DFT results

Q: What does PBEsol ΔSCF on r2SCAN+rVV10 geometries give for an F atom (bonded to Ti of the surface; one of 3 alike) of reacted ClF3 (split into Cl (on Ti) and 3 × F (on Ti)) on bare C54-TiSi2(001) (coverage 0.64 per nm²) (remark: its lab check passed, but had no case like this; the thin slab distorts; the surface is metastable, as it has a lower form; other products may be lower)?
A: The F 1s XPS peak position on a Fermi-referenced binding-energy scale calibrated with one measured line is 683.76 eV.

Task: estimate the PBEsol ΔSCF on r2SCAN+rVV10 geometries result for an F atom (bonded to 3 Mo of the surface) of the adsorbed product of the step WF6 → WF5* + F* on pristine molybdenum (110) substrate (coverage 0.89 per nm²) (remark: its lab check passed, but had no case like this; the product may have lower forms).
Answer: F 1s XPS peak position on a Fermi-referenced binding-energy scale calibrated with one measured line 684.74 eV